compound	space group	case	functional	result	experiment
CoP3	Im-3	-	DFT-PBE	E$_f$ -0.53 eV atom⁻¹	formation enthalpy = -64 kcal/mol (298 K)
TiSiO4	C2	+4.5% uniaxial strain along [001], other dimensions held	revPBE	strain-induced change in total energy 8.040 meV/atom; uniaxial stress (tension positive) 3.343 GPa	-
TaNb2VO10	Pm	-2% uniaxial strain along [010]	DFT-r2SCAN	d$_{max}$ from V to its first coordination shell 2.042 angstrom; average lateral strain 0.627 %	-
TiSi$_3$O$_8$	P-4m2, No. 115	Pmm2 ordering	MACE-MPA-0 (machine-learned potential)	volume 19.0 Å³ per atom	-